First-principles data

## cubic Ti$_{3}$Mn$_{4}$Cr (Im$\bar{3}$m, cubic)
GGA-PBEsol results
computed band gap: 0.00 eV

## Co$_{5}$Pt$_{6}$Cu, (010) thin film, approximately 11 Å in thickness, {110}-oriented in the parent tetragonal frame, iridium in place of the outermost cobalt
r²SCAN results
remark: doubtful
computed band gap: 0.00 eV

## (001)-oriented orthorhombic BaSn$_{2}$O$_{3}$ surface (Imma, orthorhombic), 15.4 Å thin film
HSE results
computed band gap: 1.61 eV

## (110)-oriented orthorhombic La$_{2}$Rh$_{2}$Ga surface (Cmce, orthorhombic), 10.1 Å thin film
GGA-PBEsol results
computed band gap: 0.00 eV